Simulation summary

Calculations on the gas-phase dissociative ionization e⁻ + SiH(OEt)3 → Si(OEt)3 + H⁺ + 2 e⁻ with ωB97M-V//ωB97X-D3(BJ) (remark: not checked against measurements) yield a reaction threshold energy from thermochemistry at 0 K of 17.63 eV.